First-principles data

1. tetragonal LaNiC in P42/mmc, tetragonal: r2SCAN mean linear thermal expansion at 300 K in the full quasi-harmonic approximation by r2SCAN 6.1 10⁻⁶/K, share of the positive part of the expansion at 300 K that modes with a negative Grüneisen parameter cancel, by r2SCAN 2 %, mismatch between 8 × 10⁻⁶/K and the mean linear thermal expansion from 300 to 1000 K by r2SCAN 1 10⁻⁶/K